DFT results

Ru2AlSi (space group Fm-3m), -0.5% uniaxial strain along [110] by mTASK -> D(E) averaged from about 0.2 eV below to about 0.2 eV above E_F 0.358 states/eV per atom, mean magnitude of the group velocity on the Fermi surface 7.280 10⁵ m/s
chalcopyrite AgFeSe2 by DFT (r2SCAN) -> unit cell dimension a 5.924 Å, length of lattice vector c 10.95 Å, D_calc 5.561 g cm⁻³, ⟨d_NN⟩ 2.440 Å
Nb4VCrC2N4 (space group Cm), (100) plane strained biaxially by -3% by AM05 -> D(E) averaged from about 0.4 eV below to about 0.4 eV above E_F 0.368 states/eV per atom
Ti6Mn3Al2Tl intermetallic (space group Cmmm) by DFT (PBEsol) -> lowest optical phonon frequency at Γ (imaginary shown as negative) 96.80 1/cm
NbS (space group P-6m2) by rev-vdW-DF2 -> lowest optical phonon frequency at Γ (imaginary shown as negative) 353.9 1/cm
silver hafnium iodide (Ag2HfI6) (space group R-3) by DFT (LDA) -> calculated energy gap 1.23 eV
Sc2InAlN4 (space group Cm) by DFT (r2SCAN) -> direction-averaged hole mass m_h (harmonic mean) 0.571 mₑ
Zn4AsPN6 (space group Cm) by WC (remark: doubtful: it includes the strain energy of another functional's geometry) -> E_f -0.23 eV atom⁻¹
Cd3ZnTeS3 (space group Pmm2) by rSCAN -> calculated energy gap 1.11 eV
yttrium hafnium zirconium nitride (YHfZr2N) (space group P4/mmm), lattice fixed to that of ScHfZr2N by HSEsol+SOC -> D(E) averaged from about 0.2 eV below to about 0.2 eV above E_F 0.738 states/eV per atom
scandium silver titanium sulfide (ScAgTiS4) (space group Imma) by DFT (PBEsol) (remark: without LO-TO splitting) -> top zone-centre optical mode 386 1/cm
Ag2Cu intermetallic (space group P4/nmm) by WC -> D(E) averaged from about 0.2 eV below to about 0.2 eV above E_F 0.279 states/eV per atom
Sc6CoIr3Sn2 intermetallic (space group I4mm) by DFT (r2SCAN) -> Poisson's ratio (Voigt–Reuss–Hill average) 0.299, aggregate compressional wave velocity V_P 4.494 km/s, polycrystalline transverse sound velocity 2.408 km/s, elastic-constant Debye temperature T_D 301.9 K
CsRbNa2TiTe4 (space group P2) by DFT (LDA) -> mixing energy relative to Cs2Na2TiTe4 and Rb2Na2TiTe4 in the C222 structure -1.190 meV per atom
Ru2FePd5 intermetallic (space group I4/mmm) by DFT (LDA) (remark: not the ground state) -> D(E) averaged from about 0.2 eV below to about 0.2 eV above E_F 1.356 states/eV per atom, spin polarization near the Fermi level -8.03 %, largest local spin magnetic moment μ_spin 3.026 μ_B
Ti2CuPdAl2 intermetallic (space group C2/m) by HISS -> D(E) averaged from about 0.2 eV below to about 0.2 eV above E_F 0.366 states/eV per atom, spin polarization near the Fermi level -1.07 %, largest local spin magnetic moment μ_spin 1.377 μ_B